[DFT (r2SCAN)] L12 YbPd3: states at the Fermi level per eV per atom of its element (Yb 5d) = 0.42, states at the Fermi level per eV per atom of its element (Yb 4f) = 4.21, states at the Fermi level per eV per atom of its element (Pd 4d) = 0.59
[r²SCAN+rVV10] IrTeSe4 [#12]: field gradient Vzz (Ir) = 9.16 ×10²¹ V/m², field gradient's asymmetry (Ir) = 0.82, quadrupole coupling size (Ir) = 181 MHz, highest NQR line (Ir) = 99.9 MHz
[DFT (r2SCAN)] IrCuAu [#129]: field gradient Vzz (Ir) = -3.74 ×10²¹ V/m², field gradient's asymmetry (Ir) = 0.00, quadrupole coupling size (Ir) = 73.9 MHz, highest NQR line (Ir) = 36.9 MHz
[r²SCAN with HSE06 band edges] wurtzite ZnO [P63mc], Rh on Zn's site: transition level above valence band (+3/+2) = 0.31 eV, transition level above valence band (+1/0) = 1.41 eV, transition level below conduction band (+1/0) = 1.12 eV
[r²SCAN+rVV10 shifted to the HSE06 gap] BiZrCl2 [#2]: refractive index at 589 nm = 2.89
[r²SCAN+rVV10] monolayer arsenene on Mg(10-10): change of vacuum level on adding the sheet = 0.410 eV
[DFT (r2SCAN)] Ca4MgAu [C2/c]: quadrupole coupling size (Au) = 67.7 MHz, highest NQR line (Au) = 34.8 MHz
[r²SCAN with spin–orbit coupling] Ge5Te4Se [C2/m] (remark: The undoped crystal's own electrons and holes change the coefficient by 10 μV/K or more up to 10¹⁸ per cm³ at 300 K, up to 10¹⁹ at 600 K and up to 10²⁰ at 900 K, and the second set's often at heavier doping and lower temperature too. Those values hang on the gap, and on giving electrons and holes the same relaxation time. r2SCAN usually makes a gap too narrow. HSE06 gives these bands a gap of 0.27 eV): undoped conductivity over relaxation time (second, 900 K) = 13 ×10¹⁸ per Ω m s
[r²SCAN with HSE06 band edges] Ti3O3N2 [Cm], Mn on Ti's site, site 2a at 0.73 0 0.89, in equilibrium with the phases into which the crystal would decompose (remark: further charges may be stable): formation energy with Fermi level at valence band top (charge +3) = -1.71 eV, formation energy with Fermi level at valence band top (charge +2) = -0.86 eV, formation energy with Fermi level at valence band top (charge +1) = -0.19 eV, formation energy with Fermi level at valence band top (charge 0) = 1.02 eV
[r²SCAN shifted to the HSE06 gap] PbYbF6 [#12]: refractive index at 589 nm (at 22° from a) = 1.62, refractive index at 589 nm (at 42° from c) = 1.63, refractive index at 589 nm (along b) = 1.66
[r²SCAN with HSE06 band edges] monazite-type BiAsO4, W atom occupying an As lattice site: transition level above valence band (+1/-1) = 3.13 eV, transition level below conduction band (+1/-1) = 1.69 eV
[r²SCAN+rVV10 with HSE06 band edges] hexagonal Pd2Si(10-10) on top of zircon-type CaCrO4(100) (remark: this method failed a lab check: a barrier's change between two metals on one substrate): electron barrier = 0.27 eV, hole barrier = 3.29 eV
[r²SCAN with HSE06 band edges] NaLi3SiO4 [I41/a], O vacancy, site 16f at 0.1 0.41 0.45, in the growth that favours it most (remark: further charges may be stable): formation energy with Fermi level in mid gap = 0.33 eV
[DFT (r2SCAN)] Co4GaAl3 [Pmmm]: Curie Weiss temperature = -255 K
[r²SCAN with HSE06 band edges] Ba2TiO4 [P21/c], Sm on Ba's site, site 4e at 0.03 -0.0 0.3, in the growth that favours it most: formation energy with Fermi level at valence band top (charge 0) = 1.08 eV
[DFT (r2SCAN)] HfZrIr [Pnma]: field gradient Vzz (Ir) = 18.3 ×10²¹ V/m², field gradient's asymmetry (Ir) = 0.05, quadrupole coupling size (Ir) = 362 MHz, highest NQR line (Ir) = 181 MHz
[r²SCAN with spin–orbit coupling] Sc3Fe7B2 [R-3m]: magnetic anisotropy constant = 0.54 MJ/m³, magnetic anisotropy energy = 0.074 meV per magnetic atom, magnetic anisotropy field = 1.4 T, magnetic hardness parameter = 0.85, bound on the energy product = 185 kJ/m³
[r²SCAN with spin–orbit coupling] CsNaTcF6 [P-31c]: magnetic anisotropy constant = 0.18 MJ/m³, magnetic anisotropy energy = 0.20 meV per magnetic atom
[r²SCAN with HSE06 band edges] CaSc2TiO6 [R3], Nb on Ti's site, in the growth that favours it most (remark: further charges may be stable): formation energy with Fermi level in mid gap = -1.20 eV
[r²SCAN with spin–orbit coupling] Fe2Pd8Ag [#12]: orbital moments (spins along b, Fe) = 0.059 μB, orbital moments (spins along [0.30 0 1], Fe) = 0.059 μB
[r²SCAN+rVV10] Fr2HgI4 [#11]: field gradient Vzz (Hg) = 5.44 ×10²¹ V/m², field gradient's asymmetry (Hg) = 0.70, quadrupole coupling size (Hg) = 50.9 MHz, highest NQR line (Hg) = 27.5 MHz
[r²SCAN+rVV10 with HSE06 band edges] P4mm PbTiO3(100) on Fd-3m C(100): valence offset (film less substrate) = -0.99 eV, conduction offset (film less substrate) = -3.45 eV
[DFT (r2SCAN)] LaMgAuSi2 [#119]: field gradient Vzz (Au) = -3.17 ×10²¹ V/m², field gradient's asymmetry (Au) = 0.00, quadrupole coupling size (Au) = 42.0 MHz, highest NQR line (Au) = 21.0 MHz
[r²SCAN+rVV10] antarcticite (CaCl2·6H2O): rms displacement along one axis at 0 K (Ca) = 0.053 Å, rms displacement along one axis at 0 K (O) = 0.075 Å, rms displacement along one axis at 0 K (H) = 0.152 Å, rms displacement along one axis at 0 K (Cl) = 0.066 Å
[HSE06 with spin–orbit coupling] hexagonal Ge2Sb2Te5 [#164], hole-type charge carriers: highest power factor over relaxation time (with a coefficient of at least 100 microvolt per K, 300 K) = 21 ×10¹⁰ W/(m K² s)
[DFT (r2SCAN)] Sr2PtAu [#123], 197Au Mössbauer parameters: quadrupole splitting (Au) = 0.30 mm/s, field gradient Vzz (Au) = 2.81 ×10²¹ V/m², field gradient's asymmetry (Au) = 0.00
[r²SCAN with HSE06 band edges] CaSnF6 [#225], Sb atom occupying a Sn lattice site, in the growth regime where the defect forms most readily: formation energy with Fermi level at valence band top (charge 0) = 1.30 eV
[r²SCAN with HSE06 band edges] β-Li3TaO4 [C2/c], Li on Ta's site: unpaired electrons (charge 0) = 2
[r²SCAN+rVV10] PtGeTe4 [#12]: field gradient Vzz (Pt) = -3.05 ×10²¹ V/m², field gradient's asymmetry (Pt) = 0.94
[DFT (r2SCAN)] amorphous Al1O1.29N0.14 on monolayer MoSe2 (remark: a learned potential made the glass; this method failed its lab check): insulator density = 3.122 g/cm³, insulator's optical permittivity = 2.936
[r²SCAN+rVV10] tetragonal SrHCl(001)/sulvanite-type Cu3VSe4(100) interface: work of separation = 0.32 J/m², interface dipole = -0.71 eV
[r²SCAN with spin–orbit coupling] Ta3Fe2Ru [#123]: orbital moments (spins along a, Ru) = 0.005 μB